Computed values

DFT-r2SCAN gives the (100) surface of BaPtGe (P213) (ending in Ge over Ba) an outward relaxation of surface Ge atoms relative to the slab center of -0.01 Å.

DFT-r2SCAN predicts that the (112) surface of Sr$_2$MgZn$_4$Sn$_3$ (No. 115) (terminated by ZnSn over Sr$_2$MgZn$_2$Sn) has an outward relaxation of surface Zn atoms relative to the slab center of -0.32 Å and an outward relaxation of surface Sn atoms relative to the slab center of 0.25 Å.

DFT-r2SCAN gives the (0001) surface of U2N2Se (P-3m1) (ending in half a plane of Se over U) an outward relaxation of surface Se atoms relative to the slab center of -0.20 Å.

DFT-r2SCAN predicts that the (101) surface of Ca$_2$Mg$_2$In$_2$N (No. 141) (terminated by Mg over CaN, Mg and In) has an outward relaxation of surface Mg atoms relative to the slab center of -0.40 Å.

DFT-r2SCAN predicts that the (001) surface of FeB-type LaCu (terminated by LaCu over LaCu) has an outward relaxation of surface Cu atoms relative to the slab center of -0.24 Å and an outward relaxation of surface La atoms relative to the slab center of 0.22 Å.

DFT-r2SCAN predicts that the (100) surface of Y$_3$Ni$_2$Ge$_3$ (No. 63) (terminated by Y$_3$Ni$_2$Ge$_3$ over Y$_3$Ni$_2$Ge$_3$) has an outward relaxation of surface Y atoms relative to the slab center of -0.04 Å and an outward relaxation of surface Ni atoms relative to the slab center of -0.18 Å.

r2SCAN+U predicts that the (10$\bar{1}$) surface of BaMn$_3$(P$_2$O$_7$)$_2$ (No. 14) (terminated by a half layer of O over Mn, a half layer of O, a half layer of O, P, a half layer of O and O) has an outward relaxation of surface O atoms relative to the slab center of 0.08 Å.

r2SCAN+U predicts that the (010) surface of Ti$_3$O$_5$ (trititanium pentaoxide) (No. 12) (terminated by Ti$_3$O$_5$ over Ti$_3$O$_5$) has an outward relaxation of surface Ti atoms relative to the slab center of -0.05 Å.

DFT-r2SCAN gives the (010) surface of CaW$_2$O$_6$ (No. 31) (terminated by 2 O over Ca) an outward relaxation of surface O atoms relative to the slab center of -0.03 Å.

DFT-r2SCAN predicts that the (10-17) surface of La2OSeF2 (R-3m) (ending in F over O) has an outward relaxation of surface F atoms relative to the slab center of -0.23 Å.

DFT-r2SCAN gives the (112) surface of scheelite-type yttrium vanadate (terminated by O over O) an outward relaxation of surface O atoms relative to the slab center of -0.08 Å.

DFT-r2SCAN predicts that the (100) surface of YNi$_2$Si (No. 62) (terminated by Y over Si) has an outward relaxation of surface Y atoms relative to the slab center of -0.13 Å.

DFT-r2SCAN predicts that the (100) surface of NbRhGe (Pnma) (ending in Nb over Rh) has an outward relaxation of surface Nb atoms relative to the slab center of -0.42 Å.

r2SCAN+U predicts that the (101) surface of Ba2YFe3O8 (P4/mmm) (ending in half a plane of O over O and BaFe) has an outward relaxation of surface O atoms relative to the slab center of 0.00 Å.

DFT-r2SCAN predicts that the (001) surface of Ta$_4$N$_5$ (No. 87) (terminated by Ta$_4$N$_5$ over Ta$_4$N$_5$) has an outward relaxation of surface Ta atoms relative to the slab center of -0.13 Å.

DFT-r2SCAN predicts that the (001) surface of triclinic EuMo$_6$S$_8$ (terminated by a half layer of Eu over S) has an outward relaxation of surface Eu atoms relative to the slab center of -1.25 Å.

DFT-r2SCAN predicts that the (100) surface of Cs$_2$CrO$_4$ (dicesium chromate) (No. 62) (terminated by Cs over 2 O, O, Cr and O) has an outward relaxation of surface Cs atoms relative to the slab center of 0.24 Å.

DFT-r2SCAN gives the (0001) surface of ordered ScMg$_{0.5}$Zn$_{1.5}$ (No. 164) (terminated by a half layer of Mg over Zn) an outward relaxation of surface Mg atoms relative to the slab center of -0.09 Å.

DFT-r2SCAN predicts that the (0001) surface of Ir$_3$Si$_2$ (No. 164) (terminated by Ir over Si) has an outward relaxation of surface Ir atoms relative to the slab center of -0.19 Å.

DFT-r2SCAN predicts that the (130) surface of ordered Ba$_{0.25}$Sr$_{0.75}$O (No. 65) (terminated by a half layer of BaSr over O) has an outward relaxation of surface Ba atoms relative to the slab center of -0.03 Å and an outward relaxation of surface Sr atoms relative to the slab center of 0.00 Å.

DFT-r2SCAN predicts that the (103) surface of Ba2Zn3As2O2 (I4/mmm) (ending in half a plane of ZnO over BaZn) has an outward relaxation of surface Zn atoms relative to the slab center of -0.41 Å and an outward relaxation of surface O atoms relative to the slab center of -0.21 Å.

r2SCAN+rVV10 predicts that the (10-11) surface of RbYTe2 (P63/mmc) (ending in half a plane of Y over Rb) has an outward relaxation of surface Y atoms relative to the slab center of -0.66 Å.

DFT-r2SCAN gives the (10$\bar{1}$0) surface of Y$_8$CoIn$_3$ (No. 186) (terminated by 2 Y over Y) an outward relaxation of surface Y atoms relative to the slab center of -0.25 Å.

r2SCAN+rVV10 predicts that the (001) surface of BaCu$_2$Te$_2$ (No. 62) (terminated by CuTe over Cu) has an outward relaxation of surface Cu atoms relative to the slab center of -0.49 Å and an outward relaxation of surface Te atoms relative to the slab center of 0.07 Å.